Simulation summary

rhombohedral potassium yttrium neptunium sulfide K$_4$Y$_3$NpS$_8$ (space group R$\bar{3}$m, rhombohedral), Mössbauer hyperfine parameters of 237Np
functional: r2SCAN+rVV10
chemical isomer shift of neptunium with respect to NpAl$_2$: 20 mm/s

TlNpI6 (space group C2/m), 237Np Mössbauer spectrum
functional: r2SCAN+rVV10
chemical isomer shift of neptunium with respect to NpAl$_2$: -7 mm/s

Cs2SrNpO6 (space group Fm-3m), 237Np Mössbauer spectrum
functional: r²SCAN
chemical isomer shift of neptunium with respect to NpAl$_2$: -89 mm/s
Np quadrupole interaction eQV_zz: 0.00 mm/s

monoclinic cesium lithium neptunium selenide Cs$_2$Li$_2$NpSe$_4$ (space group C2/m, monoclinic), Mössbauer hyperfine parameters of 237Np
functional: r2SCAN+rVV10
chemical isomer shift of neptunium with respect to NpAl$_2$: 0.00 mm/s